First-principles data

BeMgS2 (space group No. 8) / DFT-r2SCAN / mean net atomic charge of Mg from Bader analysis 1.67 e / mean net atomic charge of Be from Bader analysis 1.68 e / mean net atomic charge of S from Bader analysis -1.67 e
Mg9Sc2Sr (space group No. 166) / DFT-r2SCAN / mean net atomic charge of Sr from Bader analysis 1.25 e / mean net atomic charge of Sc from Bader analysis 1.07 e